DFT results

HfZrO4 (space group Pc), Al on Hf's site next to Ta on Hf's site, polar orthorhombic phase, Hf and Zr in alternate (001) planes, charge 0; r2SCAN (remark: such values missed their lab check); initial-state O 1s core-level shift (CLS, binding-energy scale) from pristine bulk for one atom in the shell 3.7 Å from the defect center, higher in value of the shell's 2 site classes: 0.52 eV
m-hafnium dioxide, Hf-site Sc paired with O-site F, charge -1, spin 1/2, on the O site with 3 Hf at a mean 2.08 Å, about C1 symmetry, nucleus: F with 1 Sc at 2.19 Å and 2 Hf at 2.19 to 2.23 Å, part of the defect, 2.19 Å from the atom with the most spin; PBEsol on HSE06 geometries (remark: in a test radical the isotropic part was over 25% off the all-electron value); ¹⁹F isotropic hfc constant: 8.65 MHz; anisotropic hf coupling A_aniso of ¹⁹F (A∥ = A_iso + 2A_aniso): 5.47 MHz